Simulation summary

NaAgSe (P4/nmm) by the relaxation of a second structure type (r2SCAN) -> change in DFT band gap on going to the half-Heusler structure -0.01 eV, volume change on transformation to the half-Heusler structure 5.7 %
MgCu intermetallic (Pm-3m), (110) surface by DFT-r2SCAN -> E_vac − E_F 4.02 eV
LaSc2N3 (lanthanum scandium nitride) (P3) by DFT-r2SCAN -> net magnetization 0.00 μB/atom
Ni2Au2Se5 (nickel gold selenide) (P21/c) by r2SCAN+rVV10 (remark: the magnetic order is undecided) -> net magnetization 0.04 μB/atom
SrRu2Te5 (strontium ruthenium telluride) (Cmcm) by DFT-r2SCAN -> theoretical density 6.97 g cm⁻³, decomposition energy (negative if stable) 288 meV/atom, energy of cohesion 3.74 eV atom⁻¹, D(E_F) 0.48 per eV per atom
AgMg2(PO4)2 (I4cm) by DFT-HSE06 -> atomic volume 14.6 Å³/atom
Rh5As4P (P21/c) by r2SCAN+rVV10 -> theoretical density 9.01 g cm⁻³, decomposition energy (negative if stable) 58 meV/atom, energy of cohesion 5.08 eV atom⁻¹, D(E_F) 0.22 per eV per atom
Cu3Mo2O9 (copper molybdenum oxide) (P-1) by r2SCAN+U -> net magnetization 0.00 μB/atom